According to HSE06//r2SCAN+rVV10, the reaction O(surface) + 2 HCl(g) → 2 Cl(surface) + H2O(g) on originally adsorbate-free amorphous InGaZnO4 following oxygen-to-chlorine exchange (1.7 O removed per nm², 2 Cl added per O removed) (1.16 nm^2 surface supercell) (remark: not checked against measurements; one patch of a glass that a learned potential made) has a cumulative average reaction energy up to this coverage, starting from zero of -2.65 eV and a mean energy change of the reaction on going from 0.9 nm⁻² to this coverage of -2.49 eV.
At the RPBE level, a single Ru adatom on Mo-substituted W(110) (Mo in 1/4 of the top layer) (remark: not checked against measurements; the added element's arrangement is assumed) shows an Ed (hopping, easiest direction) of 0.930 eV.
According to r2SCAN+rVV10, one Ar atom in amorphous phase of SiO2 (remark: a learned potential made the glass) has a median Ea for permeation (highest transition state on the easiest route through the glass vs. the free gas, n = 5 cells) of 1.15 eV, a permeation activation energy EP including zero-point energy (highest point of the easiest path across the glass, gas-phase reference, 5-cell median) of 1.18 eV, a diffusion energy barrier ΔE_diff (top of the easiest pathway through the glass, with the lowest-energy site as zero), median value for 5 cells of 1.37 eV and a diffusion barrier height ΔE‡ + ΔZPE (highest point of the easiest path through the glass minus the lowest site, median of 5 cells) of 1.39 eV.
At the PBEsol + Boltzmann transport with a constant relaxation time level, MoAs2 (space group C2/m) (relaxed using the r2SCAN functional, b the shortest axis and a the longest) (remark: the same calculation in r2SCAN missed its lab check on Hall coefficients for a constant mean free path; a component's sign depends on the scattering that is assumed; so anisotropic that a polycrystal's value can lie far from the mean) shows an orientationally averaged weak-field ordinary Hall coefficient at 295 K of -1.29 ×10⁻¹⁰ m³/C.
According to r2SCAN with semicore states, an In atom (bonded to 5 O at 2.05 to 2.36 Å) in non-crystalline In-Zn oxide of metal composition In:Zn = 1:1 (pristine structure from quench run 4) (remark: such values missed their lab check, which had only other elements; a learned potential made the glass) has a C_Q(¹¹⁵In) of 292 MHz.
At the optB88-vdW//r2SCAN+rVV10 level, the reaction MoCl5 → MoCl4* + Cl* at a full inhibitor layer of acetic acid (bound by AcOH → C2H3O2* + ½ H2; 7.6 per nm²) on clean Ru(0001) (simulation cell cross-section 1.57 nm²) (remark: not checked against measurements; a product has no bond to the surface, and might desorb; the inhibitors move aside, over an unknown barrier) shows an energy of the adsorbed products relative to the separated reactants of -0.12 eV.
According to harmonic transition-state theory on r2SCAN+rVV10//rev-vdW-DF2, Al(acac)Cl* → Al(acac)* + Cl* on the Al/Rh-terminated RhAl(110) surface (acac: acetylacetonate) (remark: the same calculation in rev-vdW-DF2 missed its lab check on barriers) has a log10 of the forward rate coefficient in s⁻¹ at 200 °C of 9.1, a log10 of the forward rate coefficient in s⁻¹ at 300 °C of 10.2, a log10 of the forward rate coefficient in s⁻¹ at 400 °C of 11.0 and a base-10 logarithm of the per-site reverse rate constant in s⁻¹ at 300 °C and unit coverages of 10.0.
At the RPBE//rev-vdW-DF2 level, CH3CCC(CH3)O on Mo(110) (remark: the same calculation in rev-vdW-DF2 missed its lab check on binding energies) shows a G_ads (harmonic), 10 Pa, 200 °C of -1.76 eV, a G_ads (harmonic), 10 Pa, 300 °C of -1.44 eV and a G_ads (harmonic), 10 Pa, 400 °C of -1.11 eV.
At the HSE level, complex of one oxygen vacancy and 2 fluorine atoms near the a-HfO2/a-In2O3 interface (5.4 Å deep in a-HfO2, measured from interface 1) (remark: one site in one model; a nearby site is lower; a lower state of another sort isn't counted; a lower structure may be missing; not checked against measurements) shows a binding energy of 2 F relative to free atoms (positive = bound), with the Fermi level at the valence band maximum of amorphous In2O3 of 5.05 eV, an EB (positive = exothermic binding) from 2 atomic F, midgap EF in a-In2O3 of 7.08 eV and an energy released on binding 2 free F atoms, for EF = E_CBM of amorphous In2O3 of 9.12 eV.
At the dielectric-dependent r2SCAN hybrid on r2SCAN geometries level, substitutional B on the Si site at the 30° Shockley partial dislocation in Si (space group Fd-3m) (Burgers vector 1/6⟨112⟩, line along ⟨110⟩, glide plane (111), core structure: glide set, with its core atoms paired along the line, one defect per 15.4 Å of line) (remark: the same calculation in r2SCAN missed its lab check) shows a binding energy to the dislocation in charge state -1 (positive = attractive) of 0.26 eV.
According to r2SCAN+rVV10, interstitial C in wurtzite CdS (space group P63mc) has a nearest-neighbor C-S distance (charge state +4) of 1.72 Å and a nearest-neighbor C-S distance (charge state +3) of 1.75 Å.
According to r2SCAN ΔSCF on r2SCAN+rVV10 geometries, a surface Hf atom (bonded to 6 O, and to O of the adsorbate; 1.6 Å below the adsorbate-free surface's top heavy atom; one of 2 alike) beside intact adsorbed Si(nPr)(OMe)3 on hydroxylated monoclinic HfO2(-111), with 2.3 terminal OH and 2.3 bridging OH per nm² (coverage 0.76 per nm²) (remark: its lab check passed, but had no case like this; less sure for a transition metal in a compound) has a Hf 4f7/2 chemical shift referenced to the substrate's own Hf 4f7/2 line of 0.09 eV, a Hf 4f7/2 BE shift from the substrate line (initial-state part only) of -0.03 eV and a Hf 4f7/2 XPS shift due to final-state effects, measured from the substrate's own peak of 0.12 eV.
According to r²SCAN, a Zn atom (bonded to 3 O; 3.64 Å from the defect) at interstitial H (charge -1; as H on metal; nearest metals Ga at 1.7 Å, Ga at 1.8 Å, Ga at 3.2 Å, Ga at 3.3 Å and Ga at 3.6 Å) in amorphous Ga-Zn oxide (Ga:Zn = 2:1) (remark: not checked against measurements; a learned potential made the glass; usually not the lowest form at this charge; includes a lasting rearrangement of the glass; without the cell's charged background, about 0.2 eV higher per unit of positive charge; with the core hole its sign may differ) has a Zn 1s binding energy shift in the initial-state approximation, relative to the Zn mean in the pristine film of 0.13 eV and an initial-state Zn 1s core-level binding energy shift relative to the same atom in the defect-free structure of -0.43 eV.
According to LDA, wurtzite AlN with 25% In on the cation sublattice (zero pressure, one Al36In12N48 SQS) has a static dielectric constant perpendicular to c at fixed strain of 9.05 and a static dielectric constant along c at fixed strain of 10.47.
At the PBE0-D3(BJ) level, the gas-phase reaction SiCl3(NHEt) → SiHCl3 + HN=CHMe shows an imaginary frequency of the transition state (absolute value) of 595 1/cm, a d(C-H) of the breaking bond in the transition state of 1.878 Å, a d(Si-N) of the breaking bond in the transition state of 1.819 Å and a transition-state Si-H bond length (bond being formed) of 1.607 Å.
At the ωB97M-V//ωB97X-D3(BJ) level, gaseous NH2CHCH2NH2 (remark: not checked against measurements; the ion is at best metastable) shows an EA_ad of -0.18 eV.